Calculated properties

Si3N4(0001) (β phase, NH2: 6.0 nm⁻², NH: 6.0 nm⁻²), surface N atom (bonded to 2 H and Si, and to Hf of the adsorbate; donating an H bond to N; level with the adsorbate-free surface's top heavy atom; one of 2 alike) beside the adsorbed product of the step Hf-N-H* + WF6 → Hf-N-WF5* + HF (earlier: HfCl4 binds at N-H and loses Cl as HCl, then NH3 replaces the grafted group's Cl with NH2, releasing HCl (three times)), coverage 0.67 × 10¹⁴ cm⁻² by r2SCAN+rVV10 (remark: the product may have lower forms) -> shortest bond length N-H 1.01 Å, longest bond length N-H 1.02 Å, bond length N-Si 1.76 Å, bond length N-Hf (to the adsorbate) 2.36 Å, hydrogen-bond length from H to its acceptor (donated to N) 2.00 Å